DFT results

1. amorphous InGaZnO4, In atom (with a share of the trapped electrons; neighbours O at 2.16, 2.23, 2.32 and 2.39 Å; nearest metal Ga at 3.30 Å; 3.45 Å from the defect) at interstitial H (charge -1; as a hydroxyl; nearest metals Ga at 2.4 Å, Ga at 2.5 Å, Ga at 2.7 Å, In at 2.8 Å and Ga at 2.9 Å): DFT (r2SCAN) (remark: a learned potential made the glass; it may ionize in a larger cell; metals trap two of the electrons, and in HSE06 such forms are almost never as stable as charge +1) gain of s electrons in the atom's sphere (relative to the same atom without the defect) 0.25